[DFT (r2SCAN)] PbO2 (C2/m), at 3 GPa (remark: doubtful: two programs disagree under PBEsol): cell length a = 15.49 Å
[DFT (r2SCAN)] tetragonal ordered Hf₀.₇₅Zr₀.₂₅GeSb (I4mm), external pressure of 4 GPa: cell length a = 5.319 Å, unit cell dimension c = 17.07 Å, volumetric mass density = 9.658 g/cm³, ⟨d_NN⟩ = 2.801 Å, minimum first-shell coordination distance d_min of Hf = 2.834 Å, maximum distance from Hf to its first-shell neighbors = 3.100 Å
[DFT (r2SCAN)] orthorhombic ordered Hf₀.₅Zr₀.₅B₂ (Pmmm): cell length a = 3.150 Å, b lattice parameter = 3.515 Å, unit cell dimension c = 5.459 Å, volumetric mass density = 8.599 g/cm³, ⟨d_NN⟩ = 2.050 Å
[DFT (r2SCAN)] FrGaO2 (I-42d): cell length a = 5.968 Å, unit cell dimension c = 8.319 Å, volumetric mass density = 7.279 g/cm³, ⟨d_NN⟩ = 2.191 Å, minimum first-shell coordination distance d_min of Ga = 1.849 Å, maximum distance from Ga to its first-shell neighbors = 1.849 Å
[DFT (r2SCAN)] tetragonal Ge₂TaV₂Zr (P4mm): cell length a = 3.643 Å, unit cell dimension c = 7.208 Å, volumetric mass density = 9.016 g/cm³, ⟨d_NN⟩ = 2.612 Å
[DFT (r2SCAN)] orthorhombic Al₂B₄N₃P₃ (C222), +1.5% strain applied along the [100] axis: cell length a = 4.571 Å, b lattice parameter = 13.41 Å, unit cell dimension c = 4.029 Å, volumetric mass density = 3.123 g/cm³, ⟨d_NN⟩ = 1.771 Å, minimum first-shell coordination distance d_min of P = 2.024 Å
[DFT (r2SCAN)] tetragonal Co₂MgP₂ (I4/mmm): cell length a = 3.727 Å, unit cell dimension c = 9.014 Å, volumetric mass density = 5.413 g/cm³, ⟨d_NN⟩ = 2.325 Å
[DFT (r2SCAN)] rhombohedral GaLaO₃ (R3̄c): cell length a = 5.539 Å, unit cell dimension c = 13.36 Å, volumetric mass density = 7.204 g/cm³, ⟨d_NN⟩ = 2.068 Å, minimum first-shell coordination distance d_min of Ga = 1.979 Å, maximum distance from Ga to its first-shell neighbors = 1.979 Å; vs experimental value: a = 5.579, c = 13.54 Å (high-temperature, LaAlO3 type, high-temperature phase, hexagonal axes); GaLaO3 (perovskite, Pnma): density = 7.208 g/cm³ (from unit-cell volume)
[DFT (PBEsol)] MgCd2S3 (Immm): cell length a = 3.777 Å, b lattice parameter = 5.340 Å, unit cell dimension c = 11.33 Å, volumetric mass density = 5.017 g/cm³, ⟨d_NN⟩ = 2.646 Å
[DFT (r2SCAN)] orthorhombic CsHO (Cmc2₁): cell length a = 4.331 Å, b lattice parameter = 11.41 Å, unit cell dimension c = 4.500 Å, volumetric mass density = 4.477 g/cm³, ⟨d_NN⟩ = 1.642 Å, minimum first-shell coordination distance d_min of H = 0.971 Å
[DFT (r2SCAN)] Pb5Se3Te2 (C2/m): cell length a = 14.79 Å, b lattice parameter = 4.467 Å, unit cell dimension c = 10.97 Å, volumetric mass density = 8.042 g/cm³, ⟨d_NN⟩ = 3.109 Å, lattice parameter β (conventional cell) = 119.5 deg
[DFT (r2SCAN)] tetragonal AlW₄ (I4/m): cell length a = 7.015 Å, unit cell dimension c = 3.180 Å, volumetric mass density = 16.18 g/cm³, ⟨d_NN⟩ = 2.686 Å